{"compound": "tetragonal ScPd6As", "space_group": "P4/mmm", "method": "DFT (r2SCAN)", "field gradient Vzz (Sc) [×10²¹ V/m²]": 0.61, "field gradient's asymmetry (Sc)": 0.00, "quadrupole coupling size (Sc) [MHz]": 3.26, "highest NQR line (Sc) [MHz]": 0.698, "field gradient Vzz (As) [×10²¹ V/m²]": 1.53, "field gradient's asymmetry (As)": 0.00}
{"compound": "triclinic AgHg2NpO6", "space_group": "P-1", "method": "r2SCAN+rVV10 shifted to the HSE06 gap", "refractive index at 589 nm (at 52° from a)": 2.34, "refractive index at 589 nm (at 45° from b)": 2.45, "refractive index at 589 nm (at 38° from c)": 2.80}
{"compound": "orthorhombic Ca2Zn5Sn", "space_group": "Cmcm", "method": "DFT (r2SCAN)", "permittivity at 633 nm (ε1)": -3.5, "permittivity at 633 nm (ε2)": 16}
{"compound": "orthorhombic Mn5Ru6Ga", "space_group": "Cmmm", "method": "DFT (r2SCAN)", "mean Bader charge (Mn) [e]": 0.72, "mean Bader charge (Ru) [e]": -0.66, "mean Bader charge (Ga) [e]": 0.36}
{"compound": "triclinic C12H10Br3N3O2", "space_group": "P-1", "method": "r2SCAN+rVV10", "hole mass (at 17° from [110]) [m_e]": 4.1, "hole mass (at 7° from [1−10]) [m_e]": 9.6}
{"compound": "monoclinic Y4Mg3Ir2", "space_group": "P2/m", "method": "DFT (r2SCAN)", "states at the Fermi level [per eV per atom]": 0.71}
{"compound": "PdSbTe", "space_group": "P21/c", "method": "r2SCAN+rVV10", "unscreened plasma energy of free electrons [eV]": 3.82, "least unscreened plasma energy over polarisations [eV]": 3.23, "lowest plasmon [eV]": 16.47, "sunlight absorbed by an opaque piece [%]": 43, "daylight through a 10 nm film [%]": 19, "width of hyperbolic range [eV]": 0.00}
{"compound": "monoclinic BaSnO2", "space_group": "P21/c", "method": "DFT (r2SCAN)", "elastic constant (C11) [GPa]": 86.8, "elastic constant (C12) [GPa]": 31.2, "elastic constant (C13) [GPa]": 45.3, "elastic constant (C22) [GPa]": 76.1, "elastic constant (C23) [GPa]": 39.2, "elastic constant (C33) [GPa]": 83.6}
{"compound": "monoclinic Hf2NiGe", "space_group": "P21/m", "method": "DFT (r2SCAN)", "states at the Fermi level per eV per atom of its element (Hf 5d)": 0.80, "states at the Fermi level per eV per atom of its element (Ni 3d)": 0.45, "states at the Fermi level per eV per atom of its element (Ge 4s)": 0.013, "states at the Fermi level per eV per atom of its element (Ge 4p)": 0.18}
{"compound": "Ag2HgNpO6", "space_group": "P-1", "system": "237Np Mössbauer spectrum", "method": "DFT (r2SCAN)", "isomer shift against NpAl2 (Np) [mm/s]": -73}
{"compound": "NiRhIr2", "space_group": "Pmm2", "method": "DFT (r2SCAN)", "elastic constant (C11) [GPa]": 582, "elastic constant (C12) [GPa]": 212, "elastic constant (C13) [GPa]": 139, "elastic constant (C22) [GPa]": 468, "elastic constant (C23) [GPa]": 221, "elastic constant (C33) [GPa]": 534}
{"compound": "orthorhombic PtAu4", "space_group": "Cmmm", "method": "DFT (r2SCAN)", "mean Bader basin volume (Pt) [Å³]": 16.9, "mean Bader basin volume (Au) [Å³]": 17.7}
{"compound": "NH4ZnBr3", "space_group": "P1", "method": "r2SCAN+rVV10", "energy of formation [eV per atom]": -0.72}
{"compound": "rhombohedral potassium isocyanate", "space_group": "R3m", "method": "DFT (r2SCAN)", "field gradient Vzz (K) [×10²¹ V/m²]": 1.02, "field gradient's asymmetry (K)": 0.00, "quadrupole coupling size (K) [MHz]": 1.49, "highest NQR line (K) [MHz]": 0.746, "field gradient Vzz (C) [×10²¹ V/m²]": -2.99, "field gradient's asymmetry (C)": 0.00}
{"compound": "orthorhombic SrLaAuSe2S", "space_group": "Cmcm", "method": "r2SCAN+rVV10", "nearest neighbours (Au–S) [Å]": 2.59, "nearest neighbours (Au–Se) [Å]": 2.61, "nearest neighbours (La–S) [Å]": 2.92, "nearest neighbours (Sr–S) [Å]": 3.01}
{"compound": "monoclinic C6O10N10F2", "space_group": "P21/c", "method": "hybrid DFT (HSE06)", "calculated least direct gap [eV]": 3.91, "calculated band gap with spin-orbit coupling [eV]": 3.91}
{"compound": "triclinic C16H13Cl5CoN4", "space_group": "P-1", "method": "r2SCAN+rVV10", "magnetisation [T]": 0.079}
{"compound": "tetragonal SrZn2GeSi", "space_group": "I4mm", "method": "DFT (r2SCAN)", "nearest neighbours (Ge–Si) [Å]": 2.46, "nearest neighbours (Zn–Si) [Å]": 2.54, "nearest neighbours (Sr–Ge) [Å]": 3.31}
{"compound": "tetragonal ScTi3Zn4", "space_group": "P4/mmm", "method": "DFT (r2SCAN)", "log moment slope with log volume": 1.57, "hydrostatic bulk modulus [GPa]": 103}
{"compound": "tetragonal AcFePH", "space_group": "P4/nmm", "method": "DFT (r2SCAN)", "reflectance (450 nm) [%]": 33, "reflectance (550 nm) [%]": 37, "reflectance (633 nm) [%]": 40, "reflectance (650 nm) [%]": 42}
{"compound": "monoclinic aluminum fluoride oxide", "space_group": "P21/c", "method": "hybrid DFT (HSE06)", "calculated least direct gap [eV]": 7.17, "calculated band gap with spin-orbit coupling [eV]": 7.15}
{"compound": "orthorhombic Ag2GeS3", "space_group": "Cmc21", "method": "DFT (r2SCAN)", "field gradient Vzz (Ag) [×10²¹ V/m²]": 4.25, "field gradient's asymmetry (Ag)": 0.94, "field gradient Vzz (Ge) [×10²¹ V/m²]": -9.36, "field gradient's asymmetry (Ge)": 0.70, "quadrupole coupling size (Ge) [MHz]": 44.3, "highest NQR line (Ge) [MHz]": 7.09}
{"compound": "monoclinic PdP3O9", "space_group": "Cc", "method": "r2SCAN shifted to the HSE06 gap", "refractive index at long wavelengths": 1.83, "electronic permittivity": 3.34, "refractive index at 589 nm": 1.92, "birefringence at long wavelengths": 0.013, "birefringence at 589 nm": 0.030, "onset of direct absorption at 1 per μm [eV]": 2.46}
{"compound": "tetragonal ScCoIrSi2", "space_group": "I-4m2", "method": "DFT (r2SCAN)", "resistivity times mean free path along worst axis [×10⁻¹⁶ Ω m²]": 18.2}
{"compound": "LaMg2Ag4", "space_group": "I4/mmm", "method": "DFT (r2SCAN)", "states at the Fermi level [per eV per atom]": 0.55}
{"compound": "orthorhombic ytterbium dibromide", "space_group": "Pbca", "method": "r2SCAN+rVV10", "electron mass (along c) [m_e]": 0.26, "electron mass (along a) [m_e]": 0.31, "electron mass (along b) [m_e]": 0.32}
{"compound": "orthorhombic Mg5Ti", "space_group": "Pmma", "method": "DFT (r2SCAN)", "states at the Fermi level [per eV per atom]": 0.36}
{"compound": "orthorhombic LaAu2Zn", "space_group": "Pnma", "method": "DFT (r2SCAN)", "width of hyperbolic range [eV]": 0.00, "mean interband ε2 from 800 to 2500 nm": 50}
{"compound": "orthorhombic ScAuZn", "space_group": "Immm", "method": "DFT (r2SCAN)", "permittivity at 633 nm (ε1)": -4.4, "permittivity at 633 nm (ε2)": 13}
{"compound": "tetragonal zinc thioindate", "space_group": "P-42m", "method": "DFT (r2SCAN)", "electron mass (in the ab plane) [m_e]": 0.21, "electron mass (along c) [m_e]": 0.23}
{"compound": "cubic MgHfPt2", "space_group": "Fm-3m", "method": "DFT (r2SCAN)", "reflectance (450 nm) [%]": 28, "reflectance (550 nm) [%]": 49, "reflectance (633 nm) [%]": 75, "reflectance (650 nm) [%]": 77}
{"compound": "rhombohedral Y3Ag3SnS8", "space_group": "R-3m", "method": "r2SCAN shifted to the HSE06 gap", "refractive index at long wavelengths": 2.53, "electronic permittivity": 6.40, "refractive index at 589 nm": 2.71, "birefringence at long wavelengths": 0.091, "birefringence at 589 nm": 0.120, "onset of direct absorption at 1 per μm [eV]": 1.85}